Formula; Space group; Case; measured; Functional; Result
orthorhombic Ti4N3O; Cmmm, orthorhombic; -; -; PBEsol+DMFT; "largest lasting moment of a d shell in the paramagnet 0.103 μB; largest instantaneous moment of a d shell 1.453 μB; mass enhancement of the quasiparticles 1.212"
cubic MgSc3N; Pm-3m, cubic; -; -; OFR2; energy of formation -0.91 eV/atom
tetragonal Sr3Sc2Au2O5Se2; I4/mmm, tetragonal; -; -; MACE-MPA-0 (machine-learned potential); "shear modulus (Hill average) 33.78 GPa; Young's modulus (Hill average) 89.79 GPa; elastic constant C11 154.1 GPa; elastic constant C12 85.44 GPa; elastic constant C13 56.14 GPa; elastic constant C33 108.5 GPa"
cubic MgYPt2; Fm-3m, cubic; -; -; HISS; bulk modulus 115 GPa
rhombohedral Ag3TeSe3Br; R3m, rhombohedral; -; -; PBEsol; volume 27.3 Å³/atom
trigonal TiPb2O6; P-31m, trigonal; -; -; SevenNet-0 (machine-learned potential); "shear modulus (Hill average) 62.15 GPa; Young's modulus (Hill average) 160.4 GPa; elastic constant C11 216.3 GPa; elastic constant C12 123.0 GPa; elastic constant C13 86.60 GPa; elastic constant C33 155.7 GPa"
fergusonite lutetium niobate; C2/c, monoclinic; [100] axis strained uniaxially by +2.4%; -; r2SCAN; "lowest optical phonon at the zone centre (negative if imaginary) 109.2 cm⁻¹; mean electronic relative permittivity 4.591; long-wavelength refractive index (mean over directions) 2.143"
SrAs2O6; P-31m; -; a = 4.85, c = 5.41 Å (PbSb2O6 type); PBEsol; "density 4.894 g/cm³; mean distance to the nearest neighbour 1.927 Å; lattice constant a 4.902 Å; lattice constant c 5.436 Å; mean distance from the Sr site to its 6 nearest neighbours 2.510 Å"
orthorhombic Rb3NaCuI5; Imm2, orthorhombic; -; -; AK13; mean electron mass 0.73 m_e
tetragonal TiPd3Zn2; P4/mmm, tetragonal; -; -; r2SCAN+D3(BJ); "density of states within about 0.4 eV of the Fermi level 0.401 states/eV per atom; spin polarisation near the Fermi level 19.63 %; largest spin moment on one atom 0.678 μB"
hexagonal ordered SrHgP0.5As0.5; P-6m2, hexagonal; -; -; WC; energy of formation -0.60 eV/atom
rhombohedral CsOsF6 (cesium hexafluoroosmate(V)); R-3m, rhombohedral; -; -; r2SCAN+SOC; net moment 0.36 μB/atom